Q: What does DD-r2SCANH give for a copper substitutional on cadmium (CuCd) in cubic magnesium cadmium telluride (MgCd3Te4) in P-43m, No. 215 (1 in 12)?
A: The calculated largest spacing between adjacent energy levels near the Fermi level is 1.545 eV.

Q: What does vdW-DF give for a zirconium substitutional on lanthanum (ZrLa) in hexagonal La3HfBi5 intermetallic in P6_3/mcm, No. 193 (1 in 12) (remark: doubtful)?
A: The electronic DOS in a window of about ±0.4 eV centered on the Fermi energy is 0.375 states/eV per atom.

Task: estimate the r2SCANh result for a zirconium substitutional on scandium (Zr_Sc) in rhombohedral scandium vanadium oxide (Sc3VO6) in R-3, No. 148 (8.33% Zr).
Answer: calculated HOMO-LUMO gap 0.233 eV, net magnetic moment of the simulation cell (spin only) 9 μB and largest on-site spin moment 2.122 μB

Q: What does PBEsol give for a manganese substitutional on boron (MnB) in tetragonal magnesium boronitride in P4/mmm, No. 123 (1 in 8)?
A: The net magnetic moment of the simulation cell (spin only) is 0.000 μB.